| Formula | Symmetry | Case | Method | Remark | Result |
|---|---|---|---|---|---|
| Co2AuTe4 | I41/amd | neutral antisite Te on the Au sublattice, 28-atom host supercell | HSE12s | - | density of states within about 0.4 eV of the Fermi energy 0.190 states/eV per atom |
| YGa4Al | Pmma | neutral Al-on-Ga antisite (next to 1 Al, 8 Ga and 3 Y), 48-atom cell | GGA-PBEsol | - | density of states within about 0.4 eV of the Fermi energy 0.366 states/eV per atom |
| PdAu | C2/m | - | mBEEF | - | density of states within about 0.4 eV of the Fermi energy 0.941 states/eV per atom |
| K3HfNb2O9 | P-3m1 | neutral antisite Hf on the Nb sublattice, 30-atom host supercell | GGA-PBEsol | - | density of states within about 0.4 eV of the Fermi energy 0.470 states/eV per atom |
| Ba2CuGa7 | P4mm | neutral Ba interstitial, 30-atom cell | r2SCAN+SOC | - | density of states within about 0.4 eV of the Fermi energy 0.316 states/eV per atom |
| Pd6AgBi | P4/mmm | - | r2SCAN+rVV10 | - | density of states within about 0.4 eV of the Fermi energy 0.702 states/eV per atom |
| Fe13Ge3 | Pm-3m | - | GGA-PBEsol | - | density of states within about 0.4 eV of the Fermi energy 0.976 states/eV per atom; DOS spin polarization near EF -1.17 %; largest on-site spin moment 2.478 Bohr magnetons |
| EuCuSb | P63/mmc | neutral antisite Sb on the Cu sublattice, 24-atom host supercell | HSE12 | doubtful | density of states within about 0.4 eV of the Fermi energy 0.120 states/eV per atom |
| Ba3MnSb2O6 | P-3 | Cs on the Ba site (9-fold site), 1 out of 9 | BEEF-vdW | - | density of states within about 0.4 eV of the Fermi energy 0.214 states/eV per atom; DOS spin polarization near EF 5.36 %; total spin magnetic moment of the cell 12.71 Bohr magnetons; largest on-site spin moment 4.342 Bohr magnetons |
| W2TiVO8 | Pmm2 | - | GGA-PBEsol | - | density of states within about 0.4 eV of the Fermi energy 0.538 states/eV per atom; DOS spin polarization near EF 2.38 %; largest on-site spin moment 1.318 Bohr magnetons |
| CoPdNi4 | P4mm | - | GGA-PBEsol | - | density of states within about 0.4 eV of the Fermi energy 1.349 states/eV per atom; DOS spin polarization near EF -65.50 %; arithmetic mean of the Voigt and Reuss shear moduli 102.5 GPa; Young's modulus E in the Hill approximation 266.8 GPa; stiffness matrix element C11 384.9 GPa; stiffness matrix element C12 109.2 GPa |
| Pd7ZnAs2Te2 | I4/mmm | neutral vacant Pd site (10-fold site), 24-atom host supercell | HSE12 | - | density of states within about 0.4 eV of the Fermi energy 0.308 states/eV per atom |
| Cr2GaC MAX phase | - | Ge on the C site, 1 out of 8 | optPBE-vdW | - | density of states within about 0.4 eV of the Fermi energy 0.966 states/eV per atom; DOS spin polarization near EF 0.21 %; total spin magnetic moment of the cell 1.433 Bohr magnetons; largest on-site spin moment 1.454 Bohr magnetons |
| LaGa2Al2 | I4/mmm | Sr on the La site, 1 out of 9 | HSE06 hybrid DFT | - | density of states within about 0.4 eV of the Fermi energy 0.376 states/eV per atom |
| NbVW2 | F-43m | - | r2SCAN meta-GGA | - | density of states within about 0.4 eV of the Fermi energy 0.856 states/eV per atom |
| ZrCu5Al7 | C2 | - | rMS-RPBEl | - | density of states within about 0.4 eV of the Fermi energy 0.256 states/eV per atom |